Computed values

r²SCAN+U+rVV10 shifted to the HSE06 gap predicts that CoFr2Cl5 [#107] has a refractive index in the long-wavelength limit of 1.85, a clamped-ion dielectric permittivity ε(∞) of 3.42, a refractive index at a wavelength of 589 nm of 1.78, a long-wavelength refractive-index anisotropy of 0.204, a birefringence (λ = 589 nm) of 0.764 and a direct absorption onset at α = 1 μm⁻¹ of 2.01 eV.

r²SCAN shifted to the HSE06 gap gives NpCr2Rb2S6 [#12] a refractive index in the long-wavelength limit of 2.31, a clamped-ion dielectric permittivity ε(∞) of 5.36, a refractive index at a wavelength of 589 nm of 2.46, a long-wavelength refractive-index anisotropy of 0.266, a birefringence (λ = 589 nm) of 0.357 and a direct absorption onset at α = 1 μm⁻¹ of 3.00 eV.